First-principles data

Hf2ZrVN4 (Pmmm, orthorhombic), on the lattice of Hf2ZrTiN4 / MS1 / density of states within about 0.2 eV of the Fermi energy: 0.262 states/eV per atom / near-EF spin polarization: -5.15 % / maximum atom-resolved spin moment: 2.109 μ_B
Rh2PbAs (Pmc21, orthorhombic), on the lattice of Rh2GeAs / WC / density of states within about 0.2 eV of the Fermi energy: 0.241 states/eV per atom
TcPt3O6 (Cmmm, orthorhombic), -1.5% biaxial strain in the (010) plane / vdW-DF3-opt1 / density of states within about 0.2 eV of the Fermi energy: 0.498 states/eV per atom / E(ε) − E(0): 5.534 meV/atom / mean in-plane normal stress in the tension-positive convention: -4.735 GPa
IrNi5 (P-62m, hexagonal), at 4 GPa / HSEsol / density of states within about 0.2 eV of the Fermi energy: 0.359 states/eV per atom / near-EF spin polarization: -38.31 % / maximum atom-resolved spin moment: 0.908 μ_B